Calculated properties

Q: What does r²SCAN give for YRu2Ga2B [No. 123]?
A: The wavelength of the reflectance dip is 480 nm and the R at the reflectance dip is 37 %.

Task: estimate the r²SCAN result for RbNaHg4 [No. 191].
Answer: rubidium electric field gradient (V_zz) -0.39 ×10²¹ V/m², η of the EFG at Rb 0.00, magnitude of the Rb quadrupole coupling constant 1.25 MHz, highest pure quadrupole resonance frequency of rubidium 0.623 MHz, sodium electric field gradient (V_zz) 0.72 ×10²¹ V/m² and η of the EFG at Na 0.00